the formation of Cu(CH3C(O)CHC(CH2)O)(acac)* and OH* from Cu(acac)2* and O* on Cu(111) (acac: acetylacetonate) was studied in harmonic transition-state theory on rev-vdW-DF2 (remark: this method missed its lab check on barriers; the barrier may be too low, as DFT didn't follow the whole path; a lower minimum lies just before the saddle), where its common logarithm of the rate constant of the forward reaction in s⁻¹ per site, at 200 °C and unit coverages equals 9.1, its common logarithm of the rate constant of the forward reaction in s⁻¹ per site, at 300 °C and unit coverages equals 9.6 and its common logarithm of the rate constant of the forward reaction in s⁻¹ per site, at 400 °C and unit coverages equals 10.0.

Within harmonic transition-state theory on rev-vdW-DF2, H atom transfer from adsorbed CH3CH to the Si-terminated Mo3Si(110) surface, leaving CH2CH* (remark: this method missed its lab check on barriers) is found to have a log10 kf(200 °C) in s⁻¹ of 8.0, a log10 kf(300 °C) in s⁻¹ of 8.8, a log10 kf(400 °C) in s⁻¹ of 9.4 and a log10 of the reverse rate constant in s⁻¹ at 300 °C, per site at unit coverages of 10.6.

splitting of MoO2(C2H5)F* into co-products MoO2F* and C2H5* on the (110) face of molybdenum was studied in harmonic transition-state theory on optB88-vdW//rev-vdW-DF2 (remark: the same calculation in rev-vdW-DF2 missed its lab check on barriers), where its log10 kf(200 °C) in s⁻¹ equals 8.8, its log10 kf(300 °C) in s⁻¹ equals 9.5, its log10 kf(400 °C) in s⁻¹ equals 10.0 and its log10 of the reverse rate constant in s⁻¹ at 300 °C, per site at unit coverages equals 5.5.

the reaction CHCHC* → CCHC* + H* on Rh(111) precovered with 4.0 I per nm² (1.01 nm² cell) was studied in harmonic transition-state theory on rev-vdW-DF2 (remark: this method missed its lab check on clean surfaces' barriers), where its log10 kf(200 °C) in s⁻¹ equals 5.6, its log10 kf(300 °C) in s⁻¹ equals 7.0, its log10 kf(400 °C) in s⁻¹ equals 7.9 and its log10 of the reverse rate constant in s⁻¹ at 300 °C, per site at unit coverages equals 9.0.

the elementary step *HfHN → *HfH + *N on the Hf/N-terminated (100) facet of HfN was studied in harmonic transition-state theory on RPBE//rev-vdW-DF2 (remark: the program warned about an electronic state; the saddle has no imaginary mode on a rigid slab), where its log10 kf(200 °C) in s⁻¹ equals -18.2, its log10 kf(300 °C) in s⁻¹ equals -12.8, its log10 kf(400 °C) in s⁻¹ equals -9.1 and its log10 of the reverse rate constant in s⁻¹ at 300 °C, per site at unit coverages equals 12.4.

Within harmonic transition-state theory on rev-vdW-DF2, Al(Me-amd)(C2H5)2* → Al(Me-amd)(C2H5)* + C2H5* on the Al/Ir-terminated IrAl(110) surface (Me-amd: N,N'-dimethylacetamidinate) (remark: this method missed its lab check on barriers) is found to have a log10 kf(200 °C) in s⁻¹ of 13.0, a log10 kf(300 °C) in s⁻¹ of 13.1, a log10 kf(400 °C) in s⁻¹ of 13.1, a log10 of the reverse rate constant in s⁻¹ at 300 °C, per site at unit coverages of 8.4 and a log10 of the probability of reaction per surface impingement from the gas at 300 °C of 0.0.

Within harmonic transition-state theory on RPBE//rev-vdW-DF2, the reaction Mo(NH2)F4* → MoF4* + NH2* on Mo/N-terminated β-Mo2N(001) (remark: the program warned about an electronic state) is found to have a log10 kf(200 °C) in s⁻¹ of 2.1, a log10 kf(300 °C) in s⁻¹ of 4.1, a log10 kf(400 °C) in s⁻¹ of 5.4 and a log10 of the reverse rate constant in s⁻¹ at 300 °C, per site at unit coverages of 6.5.

Within harmonic transition-state theory on optB88-vdW//rev-vdW-DF2, the reaction CH* → C* + H* on Al/Sc-terminated Al3Sc(111) precovered with 14.6 N per nm² (surface cell area 1.16 nm²) (remark: the same calculation in rev-vdW-DF2 missed its lab check on clean surfaces' barriers; the surface itself rearranges; the layer rearranges into a lower form than its reference; the layer has a lower arrangement that the search missed; the barrier may be too high, as the path starts above the reactants' lowest state; counts from the reactant's rearranged layer; may include a further rebuilding of the surface) is found to have a log10 kf(200 °C) in s⁻¹ of -5.5, a log10 kf(300 °C) in s⁻¹ of -2.2 and a log10 kf(400 °C) in s⁻¹ of 0.1.

Within harmonic transition-state theory on optB88-vdW//rev-vdW-DF2, AlH2(N(CH3)3)* → AlH2* + N(CH3)3* on Al/Rh-terminated RhAl(110) (remark: the same calculation in rev-vdW-DF2 missed its lab check on barriers) is found to have a log10 kf(200 °C) in s⁻¹ of 5.9, a log10 kf(300 °C) in s⁻¹ of 7.2, a log10 kf(400 °C) in s⁻¹ of 8.2 and a log10 of the reverse rate constant in s⁻¹ at 300 °C, per site at unit coverages of 8.6.

Within harmonic transition-state theory on RPBE//rev-vdW-DF2, the reaction CH2CC(O)CHCCC* + O* → CHCC(O)CHCCC* + OH* on the Ir(211) surface (remark: a much lower path may exist) is found to have a common logarithm of the rate constant of the forward reaction in s⁻¹ per site, at 200 °C and unit coverages of -14.6, a common logarithm of the rate constant of the forward reaction in s⁻¹ per site, at 300 °C and unit coverages of -9.9, a common logarithm of the rate constant of the forward reaction in s⁻¹ per site, at 400 °C and unit coverages of -6.6 and a log10 of the reverse rate constant in s⁻¹ at 300 °C, per site at unit coverages of -11.1.

Within harmonic transition-state theory on rev-vdW-DF2, SiI2CH3_ads → SiICH3_ads + I_ads on silicon-terminated tetragonal WSi2(112) (remark: this method missed its lab check on barriers) is found to have a log10 kf(200 °C) in s⁻¹ of 8.7, a log10 kf(300 °C) in s⁻¹ of 9.4, a log10 kf(400 °C) in s⁻¹ of 9.8 and a log10 of the reverse rate constant in s⁻¹ at 300 °C, per site at unit coverages of 5.3.

Within harmonic transition-state theory on rev-vdW-DF2, the reaction Ni(EtCp)* + H* → Ni* + EtCpH* on Ni/Si-terminated NiSi(111) (EtCpH: 1-ethylcyclopentadiene) (remark: this method missed its lab check on barriers; the saddle is only one stage's, and another may be higher; DFT didn't follow the whole path) is found to have a common logarithm of the rate constant of the forward reaction in s⁻¹ per site, at 200 °C and unit coverages of -8.3, a common logarithm of the rate constant of the forward reaction in s⁻¹ per site, at 300 °C and unit coverages of -4.5, a common logarithm of the rate constant of the forward reaction in s⁻¹ per site, at 400 °C and unit coverages of -1.7 and a log10 of the reverse rate constant in s⁻¹ at 300 °C, per site at unit coverages of -0.7.

Ti(CH3)Cl3(a) + H(a) → Ti(CH3)Cl2(a) + HCl(a) on C54 TiSi2(111) (Si-terminated) was studied in harmonic transition-state theory on rev-vdW-DF2 (remark: this method missed its lab check on barriers), where its common logarithm of the rate constant of the forward reaction in s⁻¹ per site, at 200 °C and unit coverages equals -2.5, its common logarithm of the rate constant of the forward reaction in s⁻¹ per site, at 300 °C and unit coverages equals 0.4 and its common logarithm of the rate constant of the forward reaction in s⁻¹ per site, at 400 °C and unit coverages equals 2.4.

Within harmonic transition-state theory on optB88-vdW//rev-vdW-DF2, the reaction Ru(chd)(CO)3* → Ru(cyclo[CH2CHCHCHCHCH])(CO)3* + H* on Ru(0001) precovered with 5.0 O per nm² (1.59 nm² cell, chd: 1,3-cyclohexadiene) (remark: the same calculation in rev-vdW-DF2 missed its lab check on clean surfaces' barriers; the barrier may be too high, as the path starts above the reactants' lowest state; may be too fast, as any rise to the separated fragments isn't counted) is found to have a log10 kf(200 °C) in s⁻¹ of 4.1, a log10 kf(300 °C) in s⁻¹ of 5.9, a log10 kf(400 °C) in s⁻¹ of 7.1 and a log10 γ (reaction probability per gas-phase collision with the surface, no blocking by the layer, 300 °C) of 0.0.

Within harmonic transition-state theory on RPBE//rev-vdW-DF2, the surface reaction CpAl(N(CH3)2)2(ads) → Al(N(CH3)2)2(ads) + Cp(ads) on Al/Ni-terminated NiAl(110) is found to have a log10 kf(200 °C) in s⁻¹ of 6.2, a log10 kf(300 °C) in s⁻¹ of 7.5, a log10 kf(400 °C) in s⁻¹ of 8.4, a log10 of the reverse rate constant in s⁻¹ at 300 °C, per site at unit coverages of 6.4 and a log10 of the probability of reaction per surface impingement from the gas at 300 °C of -10.9.

Within harmonic transition-state theory on RPBE//rev-vdW-DF2, Al(CH3CH(CH2)CH3)F* → AlF* + CH3CH(CH2)CH3* on the Al-terminated Al3Ti(110) surface is found to have a log10 kf(200 °C) in s⁻¹ of 7.4, a log10 kf(300 °C) in s⁻¹ of 8.3, a log10 kf(400 °C) in s⁻¹ of 9.0 and a log10 of the reverse rate constant in s⁻¹ at 300 °C, per site at unit coverages of 12.0.

*Al(CH3CH(CH2)CH3)3F + *TaF4 → *Al(CH3CH(CH2)CH3)2F + *Ta(CH3CH(CH2)CH3)F4 over Al3Ta(110) (Al-terminated) was studied in harmonic transition-state theory on r2SCAN+rVV10//rev-vdW-DF2 (remark: the same calculation in rev-vdW-DF2 missed its lab check on barriers; the barrier may be too low, as DFT didn't follow the whole path), where its common logarithm of the rate constant of the forward reaction in s⁻¹ per site, at 200 °C and unit coverages equals -2.0, its common logarithm of the rate constant of the forward reaction in s⁻¹ per site, at 300 °C and unit coverages equals 0.4, its common logarithm of the rate constant of the forward reaction in s⁻¹ per site, at 400 °C and unit coverages equals 2.2 and its log10 of the reverse rate constant in s⁻¹ at 300 °C, per site at unit coverages equals -2.5.

Within harmonic transition-state theory on rev-vdW-DF2, the reaction C2H4* → 2 CH2* on Si-terminated MnP-type RhSi(011) (axes b < a < c) (remark: this method missed its lab check on barriers) is found to have a log10 kf(200 °C) in s⁻¹ of -4.1, a log10 kf(300 °C) in s⁻¹ of -1.1, a log10 kf(400 °C) in s⁻¹ of 1.1, a log10 of the reverse rate constant in s⁻¹ at 300 °C, per site at unit coverages of 2.8 and a log10 of the probability of reaction per surface impingement from the gas at 300 °C of -9.5.

Within harmonic transition-state theory on r2SCAN+rVV10//rev-vdW-DF2, splitting of CHCHCCHCHC* into co-products CHCCHCHC* and CH* on the (111) face of nickel (remark: the same calculation in rev-vdW-DF2 missed its lab check on barriers; the barrier may be too low, as DFT didn't follow the whole path) is found to have a log10 kf(200 °C) in s⁻¹ of 3.8, a log10 kf(300 °C) in s⁻¹ of 5.4, a log10 kf(400 °C) in s⁻¹ of 6.6 and a log10 of the reverse rate constant in s⁻¹ at 300 °C, per site at unit coverages of 4.6.

H atom transfer from adsorbed SiH2OCH3 to the Si-terminated TaSi2(10-12) surface, leaving SiHOCH3* was studied in harmonic transition-state theory on r2SCAN+rVV10//rev-vdW-DF2 (remark: the same calculation in rev-vdW-DF2 missed its lab check on barriers; the surface itself rearranges), where its log10 kf(200 °C) in s⁻¹ equals 9.5, its log10 kf(300 °C) in s⁻¹ equals 10.2, its log10 kf(400 °C) in s⁻¹ equals 10.7 and its log10 of the reverse rate constant in s⁻¹ at 300 °C, per site at unit coverages equals 7.8.

Within harmonic transition-state theory on RPBE//rev-vdW-DF2, the reaction SiH3I* → SiH3* + I* on Si-terminated TiSi(210) (axes b < c < a) (remark: it probably has a faster way to split) is found to have a log10 kf(200 °C) in s⁻¹ of 12.1, a log10 kf(300 °C) in s⁻¹ of 12.1, a log10 kf(400 °C) in s⁻¹ of 12.2, a log10 of the reverse rate constant in s⁻¹ at 300 °C, per site at unit coverages of 11.5 and a log10 of the probability of reaction per surface impingement from the gas at 300 °C of 0.0.

Within harmonic transition-state theory on r2SCAN+rVV10//rev-vdW-DF2, dissociation of adsorbed Al(CH3)3Br into adsorbed Al(CH3)3 and an adsorbed Br atom on Al-terminated γ-TiAl(110) (remark: the same calculation in rev-vdW-DF2 missed its lab check on barriers; only an estimate, as no saddle converged; the slab's lower magnetic state isn't used) is found to have a log10 kf(200 °C) in s⁻¹ of 8.4, a log10 kf(300 °C) in s⁻¹ of 9.2, a log10 kf(400 °C) in s⁻¹ of 9.8 and a log10 of the reverse rate constant in s⁻¹ at 300 °C, per site at unit coverages of 6.1.

Within harmonic transition-state theory on r2SCAN+rVV10//rev-vdW-DF2, H atom transfer from adsorbed PH3 to the Al-terminated RuAl(100) surface, leaving PH2* (remark: the same calculation in rev-vdW-DF2 missed its lab check on barriers; further bonds break past the saddle) is found to have a log10 kf(200 °C) in s⁻¹ of 6.0, a log10 kf(300 °C) in s⁻¹ of 7.3, a log10 kf(400 °C) in s⁻¹ of 8.3, a log10 of the reverse rate constant in s⁻¹ at 300 °C, per site at unit coverages of 4.1 and a log10 of the probability of reaction per surface impingement from the gas at 300 °C of -2.5.

the Si2H6* + Cl* -> SiH3SiH2* + HCl* step on the Ru/Si-terminated CsCl-type RuSi(110) slab was studied in harmonic transition-state theory on r2SCAN+rVV10//rev-vdW-DF2 (remark: the same calculation in rev-vdW-DF2 missed its lab check on barriers; an adsorbate has partly split), where its common logarithm of the rate constant of the forward reaction in s⁻¹ per site, at 200 °C and unit coverages equals 4.1, its common logarithm of the rate constant of the forward reaction in s⁻¹ per site, at 300 °C and unit coverages equals 5.8 and its common logarithm of the rate constant of the forward reaction in s⁻¹ per site, at 400 °C and unit coverages equals 6.8.

Within harmonic transition-state theory on RPBE//rev-vdW-DF2, the dissociation step B2* → 2B* on the silicon-terminated (011) surface of IrSi (indexed with b < a < c) is found to have a log10 kf(200 °C) in s⁻¹ of -1.7, a log10 kf(300 °C) in s⁻¹ of 0.9, a log10 kf(400 °C) in s⁻¹ of 2.7 and a log10 of the reverse rate constant in s⁻¹ at 300 °C, per site at unit coverages of 7.9.

Within harmonic transition-state theory on r2SCAN+rVV10//rev-vdW-DF2, the reaction CH2C(CH2)N* → CH2C(CH)N* + H* on Al-terminated θ-CuAl2(001) (remark: the same calculation in rev-vdW-DF2 missed its lab check on barriers; the surface itself rearranges) is found to have a log10 kf(200 °C) in s⁻¹ of -6.9, a log10 kf(300 °C) in s⁻¹ of -3.4, a log10 kf(400 °C) in s⁻¹ of -0.9 and a log10 of the reverse rate constant in s⁻¹ at 300 °C, per site at unit coverages of 5.9.

Within harmonic transition-state theory on r2SCAN+rVV10//rev-vdW-DF2, SiF3I* dissociation to SiF3* + I* on Si-terminated PtSi(011) (cell axes ordered b < a < c) (remark: the same calculation in rev-vdW-DF2 missed its lab check on barriers) is found to have a log10 kf(200 °C) in s⁻¹ of 8.9, a log10 kf(300 °C) in s⁻¹ of 9.5, a log10 kf(400 °C) in s⁻¹ of 9.9, a log10 of the reverse rate constant in s⁻¹ at 300 °C, per site at unit coverages of -5.7 and a log10 of the probability of reaction per surface impingement from the gas at 300 °C of -3.6.

Within harmonic transition-state theory on r2SCAN+rVV10//rev-vdW-DF2, SiF2N(CH3)2_ads → SiFN(CH3)2_ads + F_ads on silicon-terminated tetragonal MoSi2(112) (remark: the same calculation in rev-vdW-DF2 missed its lab check on barriers) is found to have a log10 kf(200 °C) in s⁻¹ of 4.2, a log10 kf(300 °C) in s⁻¹ of 5.7 and a log10 kf(400 °C) in s⁻¹ of 6.8.

the dissociation of adsorbed CH3C(CH)NCCH2 into adsorbed CH3CCH and CH2CN on the Si-terminated CoSi2(111) surface was studied in harmonic transition-state theory on r2SCAN+rVV10//rev-vdW-DF2 (remark: the same calculation in rev-vdW-DF2 missed its lab check on barriers), where its log10 kf(200 °C) in s⁻¹ equals 0.8, its log10 kf(300 °C) in s⁻¹ equals 2.9, its log10 kf(400 °C) in s⁻¹ equals 4.4 and its log10 of the reverse rate constant in s⁻¹ at 300 °C, per site at unit coverages equals 2.3.

the decomposition of chemisorbed or physisorbed AlFI2 to surface-bound AlI2 and F on Al/Co-terminated CoAl(110) was studied in harmonic transition-state theory on RPBE//rev-vdW-DF2 (remark: an adsorbate has partly split; the barrier may be too low, as DFT didn't follow the whole path), where its log10 kf(200 °C) in s⁻¹ equals -6.7, its log10 kf(300 °C) in s⁻¹ equals -3.2 and its log10 kf(400 °C) in s⁻¹ equals -0.7.

the reaction CH3CH(CH3)NH* → CH3CH(CH3)N* + H* on Si-terminated NiSi2(111) was studied in harmonic transition-state theory on RPBE//rev-vdW-DF2, where its log10 kf(200 °C) in s⁻¹ equals -6.1, its log10 kf(300 °C) in s⁻¹ equals -2.9, its log10 kf(400 °C) in s⁻¹ equals -0.6 and its log10 of the reverse rate constant in s⁻¹ at 300 °C, per site at unit coverages equals 7.5.

the reaction NbBr4* → NbBr3* + Br* on Si-terminated NbSi2(10-12) was studied in harmonic transition-state theory on r2SCAN+rVV10//rev-vdW-DF2 (remark: the same calculation in rev-vdW-DF2 missed its lab check on barriers), where its log10 kf(200 °C) in s⁻¹ equals 11.3, its log10 kf(300 °C) in s⁻¹ equals 11.5 and its log10 kf(400 °C) in s⁻¹ equals 11.7.